Simulation summary

We ran DFT (PBEsol) on cation-codoped polar orthorhombic Hf0.5Zr0.5O2 containing Ga (3.12% of cation sites) and P (3.12% of cation sites) (0 GPa, Hf15Zr15GaPO64 quasirandom supercell, single configuration) and found that its mean static relative permittivity at constant strain is 25.1, its ε_a at fixed strain (static, long axis) is 21.1, its ε_22^S (static) is 26.7 and its low-frequency dielectric constant along [001], the polar axis, at constant strain is 27.7.

We ran DFT (PBEsol) on diffusion of the interstitial N along the coincidence interface of RhAl(110) with O-terminated α-quartz SiO2(0001) (surface cell ratio 10:6, misorientation 0°, ε1 = 0.9% and ε2 = -1.1% in SiO2) (remark: the same calculation in r2SCAN missed its lab check; an idealized interface; metastable, as the host can rebuild around the defect) and found that its point-defect segregation energy from bulk RhAl (negative if exothermic) is -3.26 eV.

When an I atom (bonded to Si) of intact adsorbed SiH2I2 on hydroxylated monoclinic ZrO2(-111), with 4.5 bridging OH per nm² (coverage 0.75 per nm²) is calculated with r²SCAN ΔSCF on r²SCAN+rVV10 geometries (remark: its lab check passed, but had no case like this; at best metastable, as a reacted form is lower; a bond of the surface opens), the E_B(I 3d5/2) (adsorbate-free surface E_vac = 0, calibrated to one experimental line) is 623.27 eV.

When an Ag dopant on a Ti site (Ag_Ti) in orthorhombic titanium monosilicide (Pnma, no. 62) (chemical potentials bounded by the elemental phases or spontaneous vacancy formation, competing compounds not considered) is calculated with optB86b-vdW on r²SCAN geometries (remark: not checked against measurements), the defect formation energy of dissolved Ag, Ti-rich chemical potentials, bulk Ag reference is 3.33 eV and the defect formation energy of dissolved Ag, Si-rich chemical potentials, bulk Ag reference is 1.79 eV.

When a C dopant on an O site complexed with a C dopant on an O site (C_O–C_O) in orthorhombic hafnium(IV) oxide (Pca2_1, no. 29) (charge -1, at a 4-fold site of O, C1 symmetry, local vibrational mode: the 2nd highest of 2, an asymmetric Hf-C-Hf stretch) is calculated with HSE06 at r²SCAN's lattice (remark: its lab check passed, but had no case like this; may lie within the host's longitudinal optical band), the ν_harm is 832 cm⁻¹.

We ran HSE06 on r²SCAN geometries on an O atom (bonded to 2 In and 1 Ga; 3.05 Å from the defect) at an O vacancy with one H 2.3 Å away (charge +1; as H on metal; the missing O was bonded to 1 In, 1 Ga and 1 Zn; the metals nearest to the vacant site are In at 2.1 Å, Zn at 2.4 Å, Ga at 3.3 Å, In at 3.5 Å and Zn at 3.7 Å) in a-InGaZnO4 at a low density of 5.24 g/cm³ (remark: such values missed their lab check; a learned potential made the glass; includes a lasting rearrangement of the glass) and found that its C_Q(¹⁷O) is 5.57 MHz.

We ran LC-ωPBE-D3(BJ)/SMD//B3LYP-D4 on aqueous H2O2/NH3 oxidation of the edge SiF2-Si bond on an H-terminated Si10 cage representing Si(100) (3 more H2O in the explicit shell, preassociated etchant at 1 mol/L, alternative to the lowest route, oxidation via several elementary steps) (remark: this method missed its lab check) and found that its effective activation Gibbs energy at 25 °C (maximum rise above the lowest preceding minimum, reactants included) is 39.1 kJ/mol.

We ran harmonic transition-state theory on RPBE//rev-vdW-DF2 on the reaction Rh(cod)(Cp)* → Rh(Cp)* + cod* on Rh(111) precovered with 7.6 O per nm² (1.57 nm² cell, cod: 1,5-cyclooctadiene) (remark: the layer has a lower arrangement that the search missed; the saddle has no imaginary mode on a rigid slab; the search may have missed a lower arrangement of the layer; DFT didn't follow the whole path; may be too fast, as any rise to the separated fragments isn't counted) and found that its log10 of the reactive sticking coefficient at 300 °C, neglecting site blocking by the layer is -29.9.

We ran DFT (r2SCAN) on (100) cleavage through a layer of substitutional S on Cu sites in cubic copper (Fm-3m, no. 225) (S coverage 3.92 atoms nm⁻² or 1 per 4 primitive 1×1 cells, no net cell charge, cleavage through a 1.79 Å interlayer gap, S on the relaxed free surface after separation) and found that its q_Bader(S) is -0.74 e, its shortest sulfur-copper distance is 2.534 Å and its S height above the topmost host atom is 0.19 Å.

When the aqueous cleavage of the Si-N bond of Si(NH2)2(OH)-NHSiH3 (a cluster model of silicon nitride) by HF (no further explicit waters, etchant at 1 mol/L, associative path) is calculated with ωB97M-V/SMD//B3LYP-D4 (remark: this method missed its lab check), the product complex (PC) electronic energy relative to infinitely separated reactants is -102.0 kJ/mol.

We ran hybrid DFT (HSE06) on hydrogen interstitial near the interface between monoclinic ZrO2(001) and amorphous SiO2 (6.8 Å inside a-SiO2 from interface 2, coordinated by 1 O (q = +1) or 1 Si (q = -1)) (remark: one site in one model; its depth differs with its charge; this method missed its lab check) and found that its spacing of the (q/q−1) and (q+1/q) charge transition levels, U_eff = ε(q/q−1) − ε(q+1/q), at q = 0 is -1.24 eV.

We ran hybrid DFT (HSE06) on a substitutional Be atom complexed with a substitutional S atom (Be_C–S_C) in cubic diamond (carbon) (lowest-energy configuration for each charge state) and found that its Ω_rel for q = -1 with E_F at the valence-band maximum is 11.0 Å³, its relaxation volume (charge state -1, electron reservoir at the CBM) is 10.2 Å³, its lowest (most negative or least positive) strain derivative of the formation energy among defect orientations, (001) biaxial tension, charge state -1, Fermi level at the valence band maximum is -704 meV/%, its largest (most positive) strain derivative of the formation energy among defect orientations, (001) biaxial tension, charge state -1, Fermi level at the valence band maximum is -504 meV/%, its dE_f/dε for uniaxial stress ∥ [110] (ε > 0 in tension, q = -1, E_F = E_VBM, min. over orientations) is -464 meV/% and its max. dE_f/dε over orientations (uniaxial stress ∥ [110], tensile ε > 0, q = -1, E_F = E_VBM) is -233 meV/%.

When an O atom (bonded to 1 Ga and 3 Zn; 3.12 Å from the defect) at an O vacancy (charge +2; the missing O was bonded to 4 Zn; nearest metals Zn at 2.1 Å, Zn at 2.4 Å, Zn at 2.6 Å, Zn at 3.0 Å and Ga at 3.2 Å) in amorphous Ga-Zn oxide (Ga:Zn = 1:5) is calculated with DFT (r2SCAN) (remark: not checked against measurements; a learned potential made the glass; includes a lasting rearrangement of the glass; without the cell's charged background, about 0.2 eV higher per unit of positive charge; with the core hole its sign may differ), the initial-state O 1s core-level shift (CLS) from the mean O binding energy in the defect-free film is 0.51 eV and the change in the atom's initial-state O 1s binding energy on introducing the defect is 0.16 eV.

We ran rev-vdW-DF2 on the band of the Si-O stretch of OH bonded to Si (mixed with the bend of OH bonded to Si; motion of the slab's own bonds; the lower in wavenumber of 2 such; one mode per cell) at the reacting site after the step O-HfCl3* + iPrOH → O-HfCl2(OiPr)* + HCl (earlier: HfCl4 binds at O-H and loses Cl as HCl) on α-cristobalite SiO2(101) slab bearing 4.9 single silanols (≡Si-OH) per square nanometer of surface (slab model with a cell area of 1.6 nm²) (remark: not checked against measurements; the product may have lower forms) and found that its absolute IR intensity A per cell (E-field perpendicular to the surface) is 63 km/mol.

When an O atom (bonded to 1 In and 2 Zn; 3.25 Å from the defect) at interstitial H (charge -1; as H on metal; nearest metals Ga at 1.8 Å, In at 2.1 Å, Ga at 2.5 Å, Zn at 2.6 Å and Ga at 2.6 Å) in a-InGaZnO (In:Ga:Zn = 1:3:2) is calculated with HSE06 on r²SCAN geometries (remark: such values missed their lab check; a learned potential made the glass; usually not the lowest form at this charge), the C_Q(¹⁷O) is 4.89 MHz.

We ran hybrid DFT (HSE06) on Pb on In's site in InAl3P4 (P-43m) (an ordered alloy) (remark: a lower state may be missing; a further charge may be stable; this method missed its lab check) and found that its most positive thermodynamically stable charge state is 1 e and its lowest stable net charge is -1 e.